compound, space group, theory, remark, formation energy from the elements [eV per atom]
CaSrSeTe, "R3m, no. 160", r2SCAN, -, -2.14
BaPdLi2, R-3m, r2SCAN+SOC, -, -0.20
SrNbP2O8, C2/m, r2SCAN+D3(BJ)-ATM, -, -2.77
Sn₅S₄Se, "R3̄m, no. 166", r2SCAN, -, -0.41
CdIn₂GeAs₄, "I4̄2m, no. 121", LDA, doubtful: it includes the strain energy of another functional's geometry, -0.12
LuB2C2, I4/mcm, PET-MAD-S 1.6 (machine-learned potential), -, -0.52
Al₆PAs₂Sb₃, "P3m1, no. 156", PET-OMat-S (machine-learned potential), -, -0.28
In₂BNSb₂, "Cm, no. 8", HSE06, -, 0.15
Ta4ZrRh, P4/mmm, TM, -, -0.09
MnCdZnO₃, "P3̄m1, no. 164", r2SCAN, not the ground state, -1.52
Al₂S₂Se, "Immm, no. 71", PBEsol, -, -0.92
MoAu, "Pmmn, no. 59", MACE-MPA-0 (machine-learned potential), doubtful: it relaxed to a cell whose proportions differ from the given one's by over 8%, 0.23
Y₂Se₃, "P3̄m1, no. 164", LDA, -, -1.81
Li2Cu2TiS4, I-42m, PET-MAD-S 1.6 (machine-learned potential), -, -1.19
Bi₄Se₄IBr₂Cl, "Cm, no. 8", LDA, doubtful: it includes the strain energy of another functional's geometry, -0.64
La₂Mn₂O₃S₂, "I4/mmm, no. 139", optB86b-vdW, doubtful: it includes the strain energy of another functional's geometry, -2.37